compound	symmetry	functional	result
ScYNiSiO6	R3	SCAN	maximum local spin moment 1.672 Bohr magnetons
CuPd3Fe2	P4/mmm	PBEsol	magnetization M 1.12 μ_B/atom